Crystal, Symmetry, Case, Method, Remark, Formation energy from the elements [eV per atom]
Sn3S4Se2, C2/m, "sheet, 1 monolayer", rev-vdW-DF2, -, -0.38
CeCo2Ge2, I4/mmm, -, PBEsol, -, -0.60
SrPd4In, F-43m, -, r2SCAN+D3(BJ)-ATM, -, -0.53
Ti6VRh5, Cmmm, -, MACE-MPA-0 (machine-learned potential), -, -0.68
KAgInCl6, C2, -, HSE06, doubtful: it includes the strain energy of another functional's geometry, -1.12
Sc5Al3, I4/mmm, -, r2SCAN, -, -0.37
CuAgNb2O6, P2_1, -, PBEsol, -, -1.91
AgSbSeS2, Cm, -, r2SCAN+D3(BJ), doubtful: it includes the strain energy of another functional's geometry, -0.16